| Compound | Symmetry | Method | Result |
|---|---|---|---|
| Y$_{4}$AuSeS$_{2}$ | P2/m | r²SCAN | mean Bader charge (Y) 1.76 e; mean Bader charge (Au) -2.11 e; mean Bader charge (Se) -1.59 e; mean Bader charge (S) -1.67 e |
| Ba3Mg2Ag4 | C2/m | r²SCAN | reflectance (450 nm) 56 %; reflectance (550 nm) 68 %; reflectance (633 nm) 69 %; reflectance (650 nm) 68 % |